Within DFT-r2SCAN, Ti6Pt5Ga (#12) is found to have an electrons per atom (filled shells, Ti 3d) of 2.9, a band centre from the Fermi level (filled shells, Ti 3d) of -2.03 eV, an electrons per atom (filled shells, Pt 5d) of 8.9, a band centre from the Fermi level (filled shells, Pt 5d) of -4.16 eV, an electrons per atom (filled shells, Ga 4s) of 1.2 and a band centre from the Fermi level (filled shells, Ga 4s) of -7.22 eV.
Within r2SCAN+SOC, ZnMnCr4Se8 (#216) is found to have an orbital moments (spins along a, Mn) of 0.009 μB and an orbital moments (spins along a, Cr) of -0.004 μB.
Within DFT-r2SCAN, NiGa3 (#63) is found to have an electrons per atom (filled shells, Ni 3d) of 8.9, a band centre from the Fermi level (filled shells, Ni 3d) of -2.45 eV, an electrons per atom (filled shells, Ga 4s) of 1.1, a band centre from the Fermi level (filled shells, Ga 4s) of -6.34 eV, an electrons per atom (filled shells, Ga 4p) of 2.1 and a band centre from the Fermi level (filled shells, Ga 4p) of -4.38 eV.
Ca2MgNiGa6 (#164) was studied in DFT-r2SCAN, where its wavelength (dip in reflectance) equals 600 nm and its reflectance (dip in reflectance) equals 51 %.
Within r2SCAN shifted to the HSE06 gap, Na2NdDyS4 (#10) (remark: 4f levels left out) is found to have an onset of direct absorption at 1 per μm of 3.72 eV, a theoretical onset above band gap of 0.63 eV, an onset of direct absorption at 10 per μm of 3.85 eV, a direct absorption at 589 nm of 0.00 per μm and an efficiency of an ideal solar cell 0.5 μm thick by direct absorption of 0.8 %.
Within DFT-r2SCAN, Co2Ni5Cu (#71) is found to have a colour CIELAB (L*) of 86, a colour CIELAB (a*) of 0.00, a colour CIELAB (b*) of 3 and a colour CIELAB (C*) of 3.
Sc4NbZn5 (#123) was studied in DFT-r2SCAN, where its mean Bader basin volume (Sc) equals 12.1 Å³, its mean Bader basin volume (Nb) equals 18.4 Å³ and its mean Bader basin volume (Zn) equals 22.3 Å³.
AsTe2 (#62) was studied in r2SCAN+rVV10, where its unscreened plasma energy of free electrons equals 5.88 eV, its least unscreened plasma energy over polarisations equals 0.82 eV, its lowest plasmon equals 6.91 eV, its sunlight absorbed by an opaque piece equals 39 %, its daylight through a 10 nm film equals 30 % and its width of hyperbolic range equals 1.43 eV.